First-principles data

SrNi4Sb2 in I4/mcm, no. 140
functional: r2SCAN meta-GGA
bulk modulus: 118 GPa